{"compound": "γ′-Co3Ta", "system": "Ag-on-Co substitution, 1 in every 24 substituted", "method": "PET-OMat-S (machine-learned potential)", "substitutional energy [eV]": 1.54}